Computed values

## P-4m2 Si3Ge with 7.5×10²⁰ As atoms/cm³ occupying 2.08% of the Si positions, ordered alloy, periodic array of neutral dopants, site beside 2 Si and 2 Ge, at the undoped r2SCAN lattice, site symmetry mm2, no spin-orbit coupling
TASK on r2SCAN geometries results
remark: not checked against measurements; another form is close in energy, and other methods may prefer it
carrier group velocity at the Fermi surface divided by that of the pristine host band, corrected for the array's zone folding: 0.98
Bloch spectral weight of the unfolded band at the Fermi level E_F: 90 %
As-projected weight of the band at E_F: 5.4 %
pre-doping band weight on the replaced atom at E_F: 1.5 %